## copper gallium aluminum oxide (Cu2GaAlO4) (No. 164)
DFT-PBEsol results
formation energy: -1.72 eV/atom

## Ge2V3C3Sn2 (No. 156)
MACE-MPA-0 (machine-learned potential) results
lowest optical phonon at the zone centre (negative if imaginary): 30.68 cm⁻¹

## CrVO4-type PVO4 (Cmcm), no spin
LAK results
remark: doubtful: it includes the strain energy of another functional's geometry
energy relative to the ferromagnetic start: 1428 meV per V atom

## Th-Co-Au compound Th2CoAu3 (No. 187)
DFT-PBEsol results
net magnetic moment: 0.16 μB/atom

## SrFeCO2 (No. 123), -1.5% uniaxial strain parallel to [001]
SevenNet-0 (machine-learned potential) results
energy relative to the unstrained cell: 3.532 meV/atom
uniaxial stress, positive in tension: -6.695 GPa

## SiGe5N8 (Pm)
DFT-PBEsol results
mean electron effective mass: 0.29 m_e

## SnSi7 (P3m1), +1.2% uniaxial strain along [0001]
DFT (r2SCAN) results
density of states within about 0.2 eV of the Fermi level: 0.070 states/eV per atom
energy relative to the unstrained cell: 1.921 meV/atom
uniaxial stress, positive in tension: 2.322 GPa

## LiGaC (P63/mmc)
DFT-PBEsol results
hole mass (harmonic mean over directions): 0.330 m_e

## BiSb5Se6 (No. 156)
MACE-MPA-0+D3(BJ) (machine-learned potential) results
formation energy: -0.28 eV/atom

## 4H diamond (carbon), +0.8% uniaxial strain parallel to [0001]
DFT-PBEsol results
mean transverse strain: -0.025 %

## CoCuGe2 (Pnnm)
DFT-PBE results
density of states within about 0.2 eV of the Fermi level: 0.595 states/eV per atom

## iron nickel boride (FeNiB2) (No. 38)
DFT-PBEsol results
remark: doubtful: it includes the strain energy of another functional's geometry
formation energy: -0.39 eV/atom

## WO3 (Cmcm), +1.6% biaxial strain in the (010) plane
vdW-DF-cx results
calculated band gap: 0.94 eV
measured: unstrained WO3 (monoclinic I (γ-WO3), P21/c): band gap = 2.79 eV (powder, sheet-like crystals, mainly {002} facets)

## Al4TeSeS2 (P3m1)
rVV10 results
elastic constant C13: 11.63 GPa
elastic constant C33: 37.14 GPa
elastic constant C44: 8.57 GPa
Poisson's ratio (Hill average): 0.263

## platinum palladium silicide (PtPdSi) (No. 119)
PET-OMat-S (machine-learned potential) results
remark: doubtful
formation energy: -0.69 eV/atom

## In2PAs (Pmm2)
PBE+D3(BJ) results
calculated band gap: 0.28 eV

## rubidium strontium nickel fluoride (Rb4SrNi3F12) (No. 166)
PBE+U results
formation energy: -2.91 eV/atom

## RbMg4LaAs4 (P2/m)
DFT-PBE results
remark: doubtful: it includes the strain energy of another functional's geometry
formation energy: -0.81 eV/atom

## Pd-Ni compound PdNi2 (No. 71), FM ordering
DFT (r2SCAN) results
density of states within about 0.4 eV of the Fermi level: 1.195 states/eV per atom
spin polarisation near the Fermi level: -76.39 %
largest spin moment on one atom: 0.865 μB

## Ga6Se5S, isolated sheet
DFT-PBEsol results
mean electron effective mass: 0.18 m_e

## In3P2Sb (No. 156), -1% (0001) biaxial strain
DFT-PBEsol results
volume: 27.7 Å³/atom

## ZrTi3Se8 (P-4m2), -2% biaxial strain in the (100) plane
DFT-PBEsol results
volume: 21.6 Å³/atom

## zirconium molybdenum silicide (Zr3Mo2Si3) (No. 193), cell parameters taken from Zr3Ti2Si3
DFT-PBE results
calculated band gap: 0.00 eV

## rubidium manganese zirconium fluoride (RbMnZrF7) (No. 63)
DFT (r2SCAN) results
largest spin moment on one atom: 4.650 μB